We ran r2SCAN+rVV10 on Li4Sr3Sb4 in Immm and found that its magnetic moment per atom is 0.0 μ_B/atom.
When Sc3PbC in Pm-3m is calculated with PBEsol with the coupling to phonons, the electronic specific heat coefficient γ is 6.86 mJ/(mol K²).
We ran r2SCAN+rVV10 on gamma-GaSe in R3m and found that its theoretical Kane energy EP of the lowest direct interband transition is 2.92 eV.
We ran the Bethe-Salpeter equation (on r2SCAN's bands) on K2RhCl5·H2O in Pnma and found that its Bethe-Salpeter binding energy Eb of the first singlet exciton is 2.016 eV, its energy of the first non-dark singlet exciton relative to the lowest singlet is 1631 meV and its energy of the lowest singlet exciton relative to the lowest triplet is 455.8 meV.